First-principles data

monoclinic HfO2 (P21/c), Sr on Hf's site next to interstitial H, net spin 1 μB at charge 0 and 0 μB at charge -1 by DD-r²SCAN (remark: one charge is never the lowest (negative U); such values missed their lab check) → vertical emission energy if radiative (electron capture at charge 0) 3.50 eV